First-principles data

crystal, symmetry, system, method, computed band gap [eV]
Ba₃Ta₂CrO₉, P3̄m1, -, OFR2, 0.00
Cu₃Ge, P6₃/mmc, "(0001) facet, 12.5-Å-thick slab", vdW-DF2, 0.00
Mg₂InN, R3̄m, -, HSE06, 0.00
La3Pt2NiIn3, P-62m, -, HSE06, 0.00
Mg₂Sn₅, P4/mbm, "(100) facet, 5.2-Å-thick slab", HSE06, 0.00
ZrSnSe₄, P2₁/m, -, HSE06+D3, 1.30
NbIr, -, "thin (101)-oriented layer, ≈9 Å thick, Nb → Ta substitution at the outermost Nb sites", HSE06, 0.00
LaIr2B2C, I4/mmm, "(100) surface, 3.8 Å film", PBEsol, 0.00
K₃NiO₂, P4₂/mnm, "(100) facet, 6.0-Å-thick slab", r²SCAN+rVV10, 0.18
Na₅Cl₄Br, C2/m, "(110) facet, 11.4-Å-thick slab", HISS, 6.16
Sr₂Ag, -, "thin (101)-oriented layer, ≈10 Å thick, Sr → Ba substitution at the outermost Sr sites", r2SCAN, 0.00
Sc₃Ru₂Al, P4/mmm, "(101) facet, 6.1-Å-thick slab", HISS, 0.00
Li, -, "thin (0001)-oriented layer, ≈15 Å thick, Li → Ag substitution at the outermost Li sites", HSE06, 0.00
Ga₂Al₃P₅, R3m, -, TPSS, 1.51
MgZnS₂, I4̄2d, -, HISS, 4.49
Ta₅Ru, P4/mmm, "(110) facet, 6.8-Å-thick slab", HSEsol+SOC, 0.00